| crystal | system | theory | result |
|---|---|---|---|
| TiMo3 | (010) film, about 9 Å thick ({110} on the underlying cubic axes), with Ta for the outermost Ti | r²SCAN | density of states within about 0.2 eV of the Fermi level 0.728 states/eV per atom |
| ZnAlPS | (11-20) film, about 13 Å thick (on the ordered crystal's own axes), with N for the outermost P | TASK | ionization potential 5.46 eV |